Compound & Space group & Case & Theory & Remark & Result \\
\hline
(110) divanadium nitride surface & I4$_1$/amd & 7.0 Å slab & PBEsol & - & mean distance to the nearest neighbour 1.902 Å; distance between the film's outermost nuclei 5.718 Å; shortest distance between two atoms 1.820 Å \\
(111) β-lead(II) fluoride surface & - & 13.6 Å slab & PBEsol & - & mean distance to the nearest neighbour 2.467 Å; distance between the film's outermost nuclei 11.52 Å; shortest distance between two atoms 2.436 Å \\
CoFe$_2$ & - & (010) film, parent-cubic {110} orientation, thickness of about 8 Å, with replacement of the outermost iron by manganese & PBEsol & - & mean distance to the nearest neighbour 2.374 Å; height between the outermost atoms 6.042 Å; distance from a replaced site to the nearest atom of the rest of the film 2.381 Å \\
TaNbC2 & P4/mmm & (110) surface, 4.4 Å film & PBEsol & - & mean distance to the nearest neighbour 2.135 Å; distance between the film's outermost nuclei 2.285 Å; shortest distance between two atoms 2.120 Å \\
(110) AlGaN$_3$Sc surface & I4mm & 6.5 Å slab & PBEsol & - & mean distance to the nearest neighbour 2.029 Å; distance between the film's outermost nuclei 4.434 Å; shortest distance between two atoms 1.959 Å \\
(10-10) hcp cobalt surface & - & 8.6 Å slab & PBE & - & mean distance to the nearest neighbour 2.443 Å; distance between the film's outermost nuclei 7.036 Å; shortest distance between two atoms 2.427 Å \\
CdNiSn$_2$ & - & (10-10) film, ca. 7 Å thick, in the ordered crystal's own setting, outermost Sn sites occupied by Ge & PBEsol & - & mean distance to the nearest neighbour 2.490 Å; height between the outermost atoms 5.114 Å; distance from a replaced site to the nearest atom of the rest of the film 2.359 Å \\
(11-20) As$_2$BeSn surface & R3m & 3.9 Å slab & LDA & - & mean distance to the nearest neighbour 2.275 Å; distance between the film's outermost nuclei 2.452 Å; shortest distance between two atoms 2.168 Å \\
(11-20) rhombohedral germanium selenide surface & - & 3.9 Å slab & PBEsol & - & mean distance to the nearest neighbour 2.570 Å; distance between the film's outermost nuclei 1.638 Å; shortest distance between two atoms 2.570 Å \\
epsilon-FeSi & P213 & (001) surface, 8.8 Å film & r²SCAN & - & mean distance to the nearest neighbour 2.296 Å; distance between the film's outermost nuclei 7.632 Å; shortest distance between two atoms 2.259 Å \\
nickel germanide & - & (100) film, t ≈ 8 Å, outermost Ge atoms replaced with Si & PBEsol & - & mean distance to the nearest neighbour 2.306 Å; height between the outermost atoms 6.758 Å; distance from a replaced site to the nearest atom of the rest of the film 2.279 Å \\
ScNbSi2 & Pmn21 & (100) surface, 3.7 Å film & PBEsol & - & mean distance to the nearest neighbour 2.512 Å; distance between the film's outermost nuclei 2.216 Å; shortest distance between two atoms 2.401 Å \\
(11-20) AlAsGaSb surface & P3m1 & 4.2 Å slab & PBE & - & mean distance to the nearest neighbour 2.486 Å; distance between the film's outermost nuclei 2.932 Å; shortest distance between two atoms 2.430 Å \\
(11-20) α-nickel(II) sulfide surface & P6$_3$/mmc & 3.4 Å slab & PBEsol & - & mean distance to the nearest neighbour 2.202 Å; distance between the film's outermost nuclei 2.062 Å; shortest distance between two atoms 2.202 Å \\
HgSnN2 & P3m1 & (11-20) surface, 3.5 Å film & PBEsol & - & mean distance to the nearest neighbour 2.064 Å; distance between the film's outermost nuclei 1.582 Å; shortest distance between two atoms 2.033 Å \\
LuAu2In & Fm-3m & (110) surface, 4.9 Å film & PBE & - & mean distance to the nearest neighbour 2.925 Å; distance between the film's outermost nuclei 3.254 Å; shortest distance between two atoms 2.859 Å \\
LiAuI4 & P21/c & sheet, 2 layers & PBE+D3(BJ) & - & mean distance to the nearest neighbour 2.712 Å; height between the outermost atoms 10.06 Å; mean spacing of the layers 6.383 Å \\
(110) γ-nickel surface & - & 7.3 Å slab & PBEsol & - & mean distance to the nearest neighbour 2.367 Å; distance between the film's outermost nuclei 5.931 Å; shortest distance between two atoms 2.355 Å \\
(010) Ge$_5$S$_2$Te$_3$ surface & Cm & 6.0 Å slab & PBEsol & - & mean distance to the nearest neighbour 2.520 Å; distance between the film's outermost nuclei 4.138 Å; shortest distance between two atoms 2.226 Å \\
(110) B2 OsTi surface & - & 8.7 Å slab & PBEsol & - & mean distance to the nearest neighbour 2.589 Å; distance between the film's outermost nuclei 6.512 Å; shortest distance between two atoms 2.524 Å \\
(001) Ni$_3$Sn$_4$ surface & C2/m & 5.0 Å slab & LDA & - & mean distance to the nearest neighbour 2.506 Å; distance between the film's outermost nuclei 2.938 Å; shortest distance between two atoms 2.488 Å \\
Be$_2$IP & R3m & sheet, 3L & PBE+D3(BJ) & - & mean distance to the nearest neighbour 2.172 Å; height between the outermost atoms 16.61 Å; mean spacing of the layers 6.625 Å \\
modderite (cobalt arsenide) & - & (010) slab, 7.0 Å slab & PBE & - & mean distance to the nearest neighbour 2.291 Å; distance between the film's outermost nuclei 5.462 Å; shortest distance between two atoms 2.259 Å \\
(100) Cr$_3$Fe$_4$ surface & C2/m & 12.4 Å slab & PBEsol & doubtful & mean distance to the nearest neighbour 2.364 Å; distance between the film's outermost nuclei 11.90 Å; shortest distance between two atoms 2.293 Å \\